DFT results

Q: What does r2SCAN with a full core hole give for an O atom (neighbours Ga at 1.89 Å (which has 4 O), Ga at 2.04 Å (5 O), Zn at 2.08 Å (4 O), Zn at 2.16 Å (4 O); 3.71 Å from the defect) at an O vacancy (charge +2; the missing O was bonded to 1 Ga and 2 Zn; nearest metals Zn at 2.3 Å, Zn at 3.0 Å, Ga at 3.4 Å, Zn at 3.5 Å and Ga at 3.6 Å) in InGaZnO₄ with an amorphous structure (broadening of 1 eV, energy axis shifted so the ZnO peak matches experiment) (remark: such values missed their lab check; a learned potential made the glass; includes a lasting rearrangement of the glass)?
A: The onset energy of the oxygen K-edge NEXAFS spectrum at the 0.25 Mb level is 532.45 eV, the centroid energy of the O K-edge absorption spectrum between 528 and 548 eV is 538.42 eV, the X-ray absorption peak energy Ep (O K edge, 1st of 3 peaks) is 534.8 eV, the position of the 2nd of 3 oxygen K-edge absorption peaks is 537.3 eV and the O K-edge photoabsorption peak location (no. 3 of 3) is 541.2 eV.